Calculations on an In atom (with a share of the trapped electrons; neighbours O at 2.15, 2.29, 2.32 and 2.40 Å; nearest metal Zn at 2.73 Å; 2.06 Å from the defect) at an O vacancy (charge 0; the missing O was bonded to 2 In, 1 Ga and 1 Zn; nearest metals In at 2.1 Å, Zn at 2.2 Å, In at 2.3 Å, Ga at 2.4 Å and Zn at 3.3 Å) in amorphous-phase InGaZnO4 with r2SCAN ΔSCF (remark: not checked against measurements; a learned potential made the glass) yield an indium 3d core-level binding energy minus its mean value in the film without defects of -0.53 eV. With HSE06 + transition-state theory with a kT/h prefactor, we obtain for a Si dangling bond (backed by three C) near the interface of SiO2 on the polar faces of 4H-SiC (model 3) (0.6 Å into the 4H-SiC from interface 1, the Si face, (0001), of 4H-SiC against SiO2, total charge 0, reaction: Si• + H2 → Si-H + H) (remark: one path at one site in one model; the released atom ends up bonded, not free; the reactants have a lower arrangement; this method missed its lab check) a log10(k_forward [s⁻¹]), ZPE included, at 125 °C of 8.7 and a log10(k_forward [s⁻¹]), ZPE included, at 400 °C of 10.6. Calculations on the reaction Si-O + H2 → Si-H + H-O of one molecule with one Si-O bond in amorphous HfSiO4 (at one 1.62 Å bond picked for a low transition state, with the attacked Si bonded to 4 O, and the leaving O to 1 Si and 2 Hf at angles of 98° and 155° to the bond) with r2SCAN+rVV10 (remark: a learned potential made the glass; other bonds change too; the attacked bond doesn't fully break) yield a zero-point energy correction to the transition-state energy relative to the free gas and the empty glass of 0.12 eV and a ΔZPE of reaction (vs. free molecule + bare glass) of 0.28 eV. With DFT-r2SCAN, we obtain for antimony-doped GaN, rocksalt phase, doping level 4.17% of cation sites (0 GPa, Ga46Sb2N48 quasirandom supercell, single configuration) (remark: the same calculation in r2SCAN+rVV10 missed its lab check; an electronic state is unsure; a structure has almost no gap, so the k-mesh may be too coarse) an energy above the wurtzite phase of 894.7 meV per formula unit. With DFT-r2SCAN, we obtain for the Al_Rh + O_i defect complex in Rh (space group #225) (108-site supercell, pair separation 4.18 Å, 1 common host neighbor, O coordinated by 4 Rh) a V_rel(pair) − ΣV_rel(isolated defects) of -0.4 Å³, a largest displacement among the host lattice atoms of 0.31 Å, an Al Bader charge of 2.09 e, a minimum Al-Rh distance of 2.51 Å, a displacement of Al from the ideal lattice site of 0.07 Å and an O Bader charge of -0.85 e. Calculations on the Zn–vacancy pair in c-Si (charge -1, spin 1/2, about Cs symmetry, nucleus: Si with 3 Si at 2.36 to 2.40 Å and 1 Zn at 2.72 Å, 4.13 Å from the atom with the most spin, mean of 2 alike) with DD-PBE0 on HSE06 geometries (remark: rough, as it's sensitive to the k-mesh; the isotropic part lacks core polarization) yield a ²⁹Si isotropic hf coupling (Axx + Ayy + Azz)/3 of -53.1 MHz and a ²⁹Si anisotropic hyperfine parameter b (with A∥ = a + 2b) of -4.63 MHz. Calculations on a substitutional La impurity at the Hf site in ordered Hf0.5Zr0.5O2 (space group #7) (polar orthorhombic phase, Hf and Zr in alternate (001) planes, charge +2, spin 3/2, about C1 symmetry, nucleus: La with 8 O at 2.29 to 2.95 Å, part of the defect, 4.66 Å from the atom with the most spin) with r2SCAN on HSE06 geometries (remark: a lower, rearranged state exists; the defect's images may have set the spin's place) yield a ∫(ρ↑ − ρ↓) dV over the atom's Voronoi cell of 0.045 electrons. With r2SCAN+rVV10, we obtain for dimethylbis(methylcyclopentadienyl)hafnium adsorbed on a-Si3N4 slab terminated by NH2 (4.3 nm⁻²) and NH (4.3 nm⁻²) (cell footprint 2.33 nm²) (remark: not checked against measurements; one patch of a glass that a learned potential made; the slab has a lower form) an adsorption energy for molecular (undissociated) adsorption, negative if favourable of -0.89 eV. With ωB97X-D3(BJ), we obtain for gaseous ZrCl3(NHtBu) (name: (tert-butylamido)trichlorozirconium) a Hirshfeld partial charge on zirconium of 0.63 e, a lowest Hirshfeld (stockholder) charge at any one chlorine centre of -0.21 e, a max. Hirshfeld charge on one Cl atom of -0.19 e and a Hirshfeld charge on the tert-butylamido ligand of -0.03 e. Calculations on a Ru interstitial in 4H-SiC (lowest formation energy configuration for each q) with DFT-r2SCAN (remark: not checked against measurements) yield a lowest principal elastic dipole moment at charge +1 and EF = Ev (positive sign: defect expands the lattice) of 11.2 eV, a middle eigenvalue of the elastic dipole tensor, charge state +1, EF at the valence band maximum (positive for lattice expansion) of 20.4 eV and a largest elastic dipole eigenvalue at charge +1, Fermi energy at the valence-band maximum (positive if the lattice expands) of 25.8 eV. With transition-state theory on r2SCAN+rVV10, we obtain for a single Mo adatom on Ta(110) with Ag in a quarter of its top layer (remark: not checked against measurements; the added element's arrangement is assumed) a site-to-site jump frequency per path along the easiest direction at 25 °C of 1.2e-06 s⁻¹, a site-to-site jump frequency per path along the easiest direction at 100 °C of 0.0072 s⁻¹, a site-to-site jump frequency per path along the easiest direction at 250 °C of 140 s⁻¹ and a site-to-site jump frequency per path along the easiest direction at 400 °C of 34000 s⁻¹. Calculations on the initial uptake of MoO2Cl2 with no inhibitor on bare TiN(100) surface versus an amorphous HfO2 surface with 6.7 OH per nm² (10 Pa precursor partial pressure) with transition-state theory on optB88-vdW//r2SCAN+rVV10 (no better than guessing on published processes) (remark: r2SCAN+rVV10 missed its lab check on sticking probabilities; first steps on ideal surfaces, not a film's selectivity; one patch of a glass that a learned potential made; this approach missed its lab check on selectivity; uptake on TiN(100) may be too high) yield a log₁₀ of the uptake-rate ratio of TiN(100) to HfO2 at 250 °C of 0.0, a log₁₀ of the uptake-rate ratio of TiN(100) to HfO2 at 400 °C of 0.0 and a log₁₀ of the uptake-rate ratio of TiN(100) to HfO2 at 550 °C of 0.1. With HSE06 at r2SCAN's lattice, we obtain for P on Si's site next to a vacancy of O in α-quartz SiO2 (space group P3221) (charge +1, C1 symmetry, local vibrational mode: the only one, mainly a stretch of O-P, in a phonon gap) (remark: its lab check passed, but had no case like this) a mode frequency (harmonic) of 1035 cm⁻¹. With harmonic transition-state theory on rev-vdW-DF2, we obtain for the reaction Si2H6* → SiH3SiH2* + H* on Mo(110) precovered with 8.9 Cl per nm² (1.12 nm² cell) (remark: this method missed its lab check on clean surfaces' barriers; the layer rearranges into a higher form than its reference, and a lower one may exist; an adsorbed state may be short-lived; the barrier may be far too high, as the top wasn't joined to the reactant; getting through the layer probably has a higher barrier; no saddle, as the path falls straight to the products) a log10 of the reverse rate constant in s⁻¹ at 300 °C, per site at unit coverages of 7.5. With DFT-r2SCAN, we obtain for an extra Bi atom in organosilicate glass (SiCOH) with one methyl group to each Si (charge -1, mean over cells' lowest sites) (remark: the glass is a bond-switching model) a net Bader charge of Bi of -0.14 e and a total magnetisation of 0 μB. Calculations on a Ga atom (bonded to 4 O; 3.59 Å from the defect) at an O vacancy holding two H (charge +2; as one H on metal and a hydroxyl; the missing O was bonded to 2 In, 1 Ga and 1 Zn; nearest metals Ga at 1.7 Å, In at 2.2 Å, Zn at 2.6 Å, In at 2.7 Å and Ga at 3.7 Å) in In-Ga-Zn oxide (amorphous, 1:3:2 metal atomic ratio) with LAK on r2SCAN geometries (remark: such values missed their lab check; a learned potential made the glass) yield a ⁷¹Ga NMR quadrupolar coupling parameter C_Q of -19.3 MHz.